- InGaZnO4 (space group P2/m), Zn_Ga-Ga_Zn pair, Ga and Zn ordered in rows, charge +1, spin 1/2, about C1 symmetry, nucleus: Zn with 4 O at 1.95 to 2.04 Å, 2.04 Å from the atom with the most spin: HSE06 (remark: the isotropic part lacks core polarization) isotropic hyperfine coupling constant of ⁶⁷Zn -14.4 MHz, axial hyperfine parameter b(⁶⁷Zn) (where A∥ = a + 2b) -1.06 MHz